DFT results

## PbO (space group F-43m, no. 216)
SevenNet-0 (machine-learned potential) results
remark: doubtful: it includes the strain energy of another functional's geometry
relative energy E_rel (reference: P4/nmm structure): 200.2 meV atom⁻¹